{"compound": "LiGaS2", "space_group": "P3m1", "method": "PET-MAD-S 1.6 (machine-learned potential)", "elastic stiffness coefficient c44 [GPa]": 13.66}
{"compound": "Li2CaI4", "space_group": "P-42m", "method": "PET-OMAD-S (machine-learned potential)", "compression modulus [GPa]": 10}
{"compound": "AsI2Sr2Tl", "space_group": "P-6m2", "system": "(0001) in-plane biaxial strain of +1.5%", "method": "DFT (PBE)", "remark": "without LO-TO splitting", "top zone-centre optical mode [cm⁻¹]": 160}
{"compound": "MoS3SeW", "system": "two-dimensional structure", "method": "r2SCAN+rVV10", "remark": "doubtful", "electron affinity χ [eV]": 4.27}
{"compound": "Ag2Cl6Re", "space_group": "R-3", "method": "optB86b-vdW", "remark": "not the ground state", "magnetic moment per atom [μ_B/atom]": 0.33}
{"compound": "C4Hf2NbTa", "space_group": "P4mm", "method": "DFT (PBE)", "V/N [A^3/atom]": 11.8}
{"compound": "Al5CaHfSb5", "space_group": "Cm", "system": "(010) in-plane biaxial strain of -0.5%", "method": "DFT (PBEsol)", "distance from antimony to the furthest atom in its first coordination sphere [Å]": 3.586, "lattice strain perpendicular to the (010) planes [%]": 0.441}
{"compound": "Pb2HfSnO6", "space_group": "P4/mmm", "system": "on the lattice of Pb2TiSnO6", "method": "WC", "calculated band gap E_g [eV]": 2.49}